Computed values

Calculations on the In(101)–ScN(001) interface with r²SCAN+rVV10 yield an equilibrium interface separation deq of 2.52 angstrom.
With r²SCAN+rVV10, we obtain for the In(101)–tetragonal zirconia-type HfO₂(001) interface an equilibrium interface separation deq of 2.48 angstrom.
Calculations on the Ir(001)–corundum-type Al₂O₃(112̄0) interface with r²SCAN+rVV10 yield an equilibrium interface separation deq of 1.93 angstrom.
With r²SCAN+rVV10, we obtain for the Rh(001)–ZrSiO₄(101) interface an equilibrium interface separation deq of 2.03 angstrom.
Calculations on the Cu(001)–HfC(110) interface with r²SCAN+rVV10 yield an equilibrium interface separation deq of 1.89 angstrom.
Calculations on the Mg(0001)–CaF₂(111) interface with r²SCAN+rVV10 yield an equilibrium interface separation deq of 2.34 angstrom.
Calculations on Sb(0001) on GeO2(101) (rutile structure) with r²SCAN+rVV10 yield an equilibrium interface separation deq of 2.85 angstrom.
With r²SCAN+rVV10, we obtain for the Mo(110)–LiF(110) interface an equilibrium interface separation deq of 2.39 angstrom.
Calculations on the Be(0001)–Ti-terminated PbTiO₃(100) interface with r²SCAN+rVV10 yield an equilibrium interface separation deq of 2.16 angstrom.
With r²SCAN+rVV10, we obtain for the Mo(110)–zinc blende-type SiC(110) interface an equilibrium interface separation deq of 1.95 angstrom.
With r²SCAN+rVV10, we obtain for the Pt(111)–β-silicon nitride-type Si₃N₄(101̄0) interface an equilibrium interface separation deq of 1.90 angstrom.
With r²SCAN+rVV10, we obtain for the Ta(110)–Ca-terminated CaSnO₃(010) interface an equilibrium interface separation deq of 2.34 angstrom.
With r²SCAN+rVV10, we obtain for the Au(111)–Sr-terminated SrHfO₃(010) interface an equilibrium interface separation deq of 2.76 angstrom.
Calculations on W(110) on Sn-ended CaSnO3(010) (orthorhombic perovskite structure) with r²SCAN+rVV10 (remark: the interface didn't stay intact) yield an equilibrium interface separation deq of 1.21 angstrom.
With r²SCAN+rVV10, we obtain for the Os(0001)–BeAl₂O₄(100) interface an equilibrium interface separation deq of 2.11 angstrom.
With r²SCAN+rVV10, we obtain for the Zr(0001)–CaF₂(111) interface an equilibrium interface separation deq of 2.45 angstrom.